Calculated properties

1. SnSi$_5$ [P3m1], at a pressure of 3 GPa: HSE06 computed bandgap 0.51 eV
2. Ge$_2$V$_2$Te$_5$ [P$\bar{3}$m1], P$\bar{3}$m1 ordering, 43% unlike pairs: PBEsol computed bandgap 0.00 eV
3. GeSiO4 [Cmmm], +1% biaxial strain in the (100) plane, other dimensions held: GW (G0W0@PBEsol) computed bandgap 4.70 eV
4. Mg$_2$GeZn$_2$O$_5$ [R3m]: MACE-MPA-0 (machine-learned potential) cell volume per atom 13.1 Å^3/atom
5. C15 Laves phase BaPd2 [Fd-3m], +2.4% biaxial strain in the (001) plane, other dimensions held: LDA (remark: doubtful) electronic DOS in a window of about ±0.2 eV centered on the Fermi energy 0.252 states/eV per atom
6. AuCuSn$_2$ [P$\bar{3}$1m]: PET-OMat-S (machine-learned potential) elastic stiffness coefficient c$_{44}$ 34.60 GPa, Voigt-Reuss-Hill Poisson ratio ν$_{VRH}$ 0.288, polycrystalline longitudinal sound velocity 3.479 km/s, polycrystalline shear wave velocity 1.899 km/s, Debye temperature Θ$_D$ from the average sound velocity 225.9 K
7. TaNbAsP [Imm2], -0.8% biaxial strain in the (100) plane: PBEsol maximum first-shell Nb–neighbour separation r$_{max}$ 2.579 Å, (100) out-of-plane strain 0.700 %
8. SrAgAs [P6$_3$/mmc]: r2SCAN (remark: without LO-TO splitting) top zone-centre optical mode 175 cm-1
9. Cu2PbO2 [C2/c]: WC ΔH$_f$ -0.68 eV atom⁻¹
10. TaCd$_3$ [Pm$\bar{3}$m]: r2SCAN compression modulus 113 GPa
11. VOCl [Pmmn], +2.25% isotropic strain within the (001) plane: r2SCAN+D3(BJ) (remark: doubtful) lowest Γ-point phonon frequency excluding acoustic modes (imaginary reported as negative) -417.4 cm-1
12. Cu$_2$InGaSe$_4$ [I$\bar{4}$]: RPBE+D3 cell volume per atom 23.3 Å^3/atom